Q: What does r2SCAN shifted to the HSE06 gap give for Fr2NaSbF6 in Fm-3m?
A: The n∞ is 1.66, the ε∞ is 2.76, the real part of the complex refractive index at 589 nm is 1.69, the Abbe number is 37, the direct absorption onset at α = 1 μm⁻¹ is 5.65 eV and the theoretical absorption threshold measured from the band-gap energy is 0.18 eV.

Task: estimate the DFT (r2SCAN) result for Ta6WRu5 in Immm, #71.
Answer: mean atoms-in-molecules (AIM) charge on Ta 1.13 e, mean atoms-in-molecules (AIM) charge on W -0.83 e and mean atoms-in-molecules (AIM) charge on Ru -1.19 e

Task: estimate the DFT (r2SCAN) result for CaLaYAg in P4mm, #99.
Answer: 4d orbital population per Ag atom (occupied states) 9.8 and Ag 4d-band center vs. EF (occupied states) -5.12 eV

Task: estimate the r2SCAN+U result for CuRhO3 in Cmmm.
Answer: ρ × λ (worst axis) 50.6 ×10⁻¹⁶ Ω m² and transport spin polarization Pt 100 %

Q: What does DFT (r2SCAN) give for Ti5Re4Ga in P4/mmm?
A: The g(EF) is 0.63 per eV per atom.

Task: estimate the r2SCAN+U result for layered perovskite dipotassium manganese tetrafluoride.
Answer: incompressibility 49 GPa

Q: What does hybrid DFT (HSE06) give for C12H10O12Pb3 in C2/c?
A: The theoretical band gap Eg is 5.31 eV.

Task: estimate the DFT (r2SCAN) result for YHf5N6 in C2/m, #12.
Answer: interband ε2 at 0.5 eV 38, interband ε2 at 0.75 eV 9.9, interband ε2 at 1 eV 4.1, interband ε2 at 1.25 eV 2.2, interband ε2 at 1.5 eV 1.3 and interband ε2 at 2 eV 0.66